First-principles data

| Formula | Symmetry | Case | Theory | QE at 940 nm [%] | Product of 3 dB bandwidth and QE [GHz] |
|---|---|---|---|---|---|
| CsBeSbSe3 | P2_1/c | wavelength: 940, thickness: 600, diameter: 5, bias: 1.2, gap: HSE06, bands: hse06 | a photodiode's simulation (drift-diffusion, with HSE06's gap and carriers and r2SCAN+rVV10's spectrum) | 0.00 | 0.00 |